First-principles data

[HSE06 on r2SCAN geometries] a-InGaZnO4 (low density, 5.53 g/cc), O atom (bonded to 4 In; 3.42 Å from the defect) at an O vacancy holding two H (charge +2; as one H on metal and a hydroxyl; the missing O was bonded to 2 In and 2 Zn; nearest metals In at 1.9 Å, In at 2.1 Å, Zn at 2.4 Å, Zn at 3.1 Å and Ga at 3.6 Å) (remark: such values missed their lab check; a learned potential made the glass): ¹⁷O C_Q = 1.77 MHz
[r2SCAN+rVV10//PBE0-D3(BJ)] gas-phase reaction Al(CH3)Br2 → Al(CH3)Br + Br (remark: not checked against measurements): enthalpy of reaction at 298 K = 418.9 kJ/mol
[r2SCAN+rVV10//rev-vdW-DF2] RhF6 on the (111) surface of rhodium (remark: the same calculation in rev-vdW-DF2 missed its lab check on binding energies; the energy of spin polarization is rev-vdW-DF2's; the slab's lower magnetic state isn't used): Gibbs adsorption energy within the harmonic approximation at 200 °C and 10 Pa = -3.53 eV, Gibbs adsorption energy within the harmonic approximation at 300 °C and 10 Pa = -3.29 eV, Gibbs adsorption energy within the harmonic approximation at 400 °C and 10 Pa = -3.05 eV
[HSE06 on r2SCAN geometries] a-In-Zn-O (cation ratio In:Zn = 5:1), O atom (bonded to 3 In and 1 Zn at 2.03 to 2.36 Å), melt-quench model no. 1, without defects (remark: such values missed their lab check; a learned potential made the glass): ¹⁷O C_Q = 2.31 MHz
[RPBE+D4] interstitial C at the coincidence interface of Al3Sc(111) with two sheets of graphene, a single solute atom per 0.87 nm², 3:16 in-plane cell ratio, misoriented by 30°, graphene strained 1.8%/1.8% (remark: the same calculation in r2SCAN missed its lab check; an idealized interface, with no sites tried inside the graphene): change in Griffith work of interfacial separation per solute atom (Rice-Wang, negative if embrittling), solute on the Al3Sc fracture surface = 0.03 eV
[HSE06 ΔSCF on r2SCAN+rVV10 geometries] amorphous SiO2 with 4.1 OH per nm², O atom (in C3H9O3Si; bonded to C and Si; accepting an H bond from O) of the adsorbed product of the step O-H* + SiPh(OMe)3 → O-Si(OMe)3* + C6H6, coverage 0.69 per nm² (remark: not checked against measurements; one small patch, and a learned potential made the glass; the surface is metastable, as it has a lower form; the product may have lower forms): core-level O 1s binding-energy shift (relative to O bonded to C and Si in gaseous SiPh(OMe)3) = 0.72 eV
[rev-vdW-DF2//r2SCAN+rVV10] HF adsorbed on bare β-Si3N4(10-10), coverage 0.76 per nm², intact (remark: not checked against measurements; at best metastable, as a reacted form is lower in r2SCAN+rVV10): adsorption energy (negative if bound) = -0.58 eV
[transition-state theory on rev-vdW-DF2//r2SCAN+rVV10] amorphous HfO2 with 6.7 OH/nm², reaction [CH3S]* + Hf(NMe2)4 → NMe2* + [CH3S]Hf(NMe2)3 (Hf(NMe2)4 = tetrakis(dimethylamido)hafnium) at a full inhibitor layer of methanethiol (bound by MeSH + OH* → CH3S* + H2O; 3.3 per nm²), less one molecule per cell,, 1.19 nm² slab cell, gas phase at 10 Pa (remark: not checked against measurements; from a constrained structure, not a true saddle; one patch of a glass that a learned potential made; the products lie above the transition state; with estimated vibrations): log10(k/s⁻¹) from the adsorbed state at 250 °C = 6.6
[rev-vdW-DF2] (100) facet of δ-Ni2Si (b < a < c setting), Ni-terminated, with adsorbed OH, in-plane cell area 1.05 nm² (remark: the surface itself rearranges): work function at a coverage of 13.4 per nm² = 4.59 eV, average QTAIM (Bader) charge per adsorbate at 13.4 nm⁻² = -0.69 e
[RPBE] Fe diffusion within the Σ5 symmetric tilt grain boundary with (310) boundary plane and [001] tilt axis in fcc Cu (remark: the same calculation in r2SCAN missed its lab check): segregation energy, E_seg, with respect to the most stable bulk site in Cu (negative for attraction) = -0.11 eV
[optB88-vdW//rev-vdW-DF2] CH3CH(CH3)NHCCH on Co/Si-terminated CoSi(100) (remark: the same calculation in rev-vdW-DF2 missed its lab check): adsorption energy E_ads (negative = bound) = -2.83 eV, formation energy (gas-phase references: CH4, NH3, H2) = 4.11 eV
[transition-state theory on HSE06-D3(BJ)//r2SCAN+rVV10] Al0.5Ga0.5N (10-10) surface, otherwise clean, reaction H* + H* → H2(g) (recombinative desorption) at two bonded surface atoms (Ga-H and N-H), A = 1.27 nm² per surface cell (remark: r2SCAN+rVV10 missed its lab check on barriers; one random arrangement of the alloy): log10[k(700 °C)/s⁻¹] = 1.0, log10[k(900 °C)/s⁻¹] = 3.2, log10[k(1100 °C)/s⁻¹] = 4.7
[PBE0-D3(BJ)//ωB97X-D3(BJ)] gas-phase ion-pair formation e⁻ + OsCp2 → OsCp⁺ + Cp⁻ + e⁻ (remark: not checked against measurements): thermodynamic threshold (T = 0 K) = 11.06 eV
[DLPNO-CCSD(T)/CBS//B3LYP-D4 plus ωB97M-V/SMD solvation] HF-mediated Si–O bond cleavage of Si(OH)3-OH in water, plus 3 explicit H2O, etchant conc. 1 M, proceeding associatively on a path other than the lowest found (remark: this method missed its lab check): Gibbs free energy barrier at 25 °C (largest rise from the reactants or any preceding minimum) = 73.7 kJ/mol
[transition-state theory on ωB97M-V//r2SCAN+rVV10] Si(111) whose top-layer Si atoms each carry one H, etch step (*Si)GeHF2 → *SiH + GeF2(g) (GeF2 leaving), surface area of 1.15 nm² per cell (remark: r2SCAN+rVV10 missed its lab check on barriers): lg(k/s⁻¹) for passage over the barrier at 25 °C = -19.7, lg(k/s⁻¹) for passage over the barrier at 250 °C = -5.7, lg(k/s⁻¹) for passage over the barrier at 600 °C = 1.7
[rev-vdW-DF2//r2SCAN+rVV10] bare Ru(0001), reaction RuCpEt(CO)2 → Ru(C5H5)Et(CO)* + CO* (RuCpEt(CO)2 = dicarbonyl(cyclopentadienyl)(ethyl)ruthenium) at a full inhibitor layer of butanethiol (bound by BuSH → C4H9S* + ½ H2; 5.7 per nm²), less one molecule per cell,, 1.57 nm² cell (remark: not checked against measurements; the inhibitors move aside, over an unknown barrier): energy of the adsorbed products relative to the separated reactants = -0.28 eV